- regular Si-Si bond with added 2 H near the interface of nitrided SiO2 on Si(001), 1.2 Å from interface 1 on the Si side: HISS (remark: one site in one model; one charge is only metastable; the same calculation in HSE06 missed its lab check) energy of the +2/0 charge transition level above the valence-band maximum of silicon -0.18 eV, energy of the +1/0 charge transition level above the valence-band maximum of silicon -1.08 eV